MACE-MPA-0 (machine-learned potential) predicts that a Bi atom occupying a Ru lattice site (Bi_Ru) in BaSrRu2O6 (I-42m, No. 121) (1 in 6) has a substitution energy of -0.26 eV. r2SCAN meta-GGA predicts that a Se atom occupying an I lattice site (Se_I) in Mo3S3I (R-3, No. 148) (1 in 4) has a substitution energy of 0.15 eV.